Calculated properties

DFT-PBEsol gives Ga₃AlN₃As in No. 156 (shear strain of +1.2% between the [11̄00] and [112̄0] directions) a calculated energy gap of 0.0 eV.
LAK predicts that MgBeZn2Se4 in R3m (remark: doubtful: it includes the strain energy of another functional's geometry) has an E_form of -1.0 eV atom⁻¹.